DFT results

* Ti2Mo2In in I4/mmm, tetragonal, compare: mixture: BEEF-vdW against the same mixture relaxed again BEEF-vdW energy relative to the mixture of competing phases 57 meV per atom